Calculated properties

* Ca4SiP4 [P-43n, cubic]: r2SCAN least direct gap in r2SCAN, from whose bands the model starts 1.49 eV
* Ga2TeSe2 [I41md]: r2SCAN least direct gap in r2SCAN, from whose bands the model starts 2.07 eV